Simulation summary

DFT (LDA) gives ScAlN2 in P4/mmm a hole effective mass (harmonic mean over directions) of 0.264 m_e. PBE+D3 predicts that Al2GaP2As in I-4m2, #119 has a hole effective mass (harmonic mean over directions) of 0.259 m_e.